DFT results

CsVSSe2 (P-1) was studied in rSCAN, where its calculated bandgap equals 0.3 eV.
VZrPtS6 (P3m1) (using the HfZrPtS6 cell parameters) was studied in HSE06+D3(BJ), where its calculated bandgap equals 0.0 eV.
Zr3GeO8 (I-42m) was studied in DD-r2SCANH, where its calculated bandgap equals 6.5 eV.
Sr2MgCrO6 (I4/m) was studied in TASK, where its calculated bandgap equals 0.7 eV.
In2GaAlP4 (P3m1) (at 8 GPa) was studied in DFT-PBEsol, where its calculated bandgap equals 0.9 eV. When Al0.25Ga0.25In0.5P (alloy, F-43m) at ambient pressure is measured, the band gap is 2.25 eV (disordered alloy, at direct-indirect crossover composition).
Within N12, Rb3BrI2 (P-3m1) (using the K3BrI2 cell parameters) is found to have a calculated bandgap of 4.0 eV.
Lu2Ni2Al (Immm) was studied in PBEsol+DMFT, where its calculated bandgap equals 0.0 eV.
MgGeAs2 (I-42d) was studied in DFT-HSE06, where its calculated bandgap equals 1.5 eV.
Within DFT-HSE06, ordered Al0.5Ga0.5Sb (P3m1) (superlattice period 3 + 3) is found to have a calculated bandgap of 1.1 eV.
AuB (P-3m1) was studied in DFT-HSE06, where its calculated bandgap equals 0.0 eV.
Within WC, RbY2AgS4 (P-6m2) is found to have a calculated bandgap of 2.1 eV.
TiNb2Mo3 (Cmm2) was studied in vdW-DF2, where its calculated bandgap equals 0.0 eV.
Cd2SnSiAs4 (I-4) was studied in HSEsol+SOC, where its calculated bandgap equals 0.7 eV.
Cd3Zn2S4Se (R3m) (ε = -1.5% along [11-20], all other strain components zero) was studied in PBE0+SOC, where its calculated bandgap equals 2.3 eV.
Within HISS, PbMgC2O6 (R-3) (using the BaMgC2O6 cell parameters) is found to have a calculated bandgap of 6.3 eV.
Within DFT-HSE06, Ga3AlN2As2 (Cm) is found to have a calculated bandgap of 0.0 eV.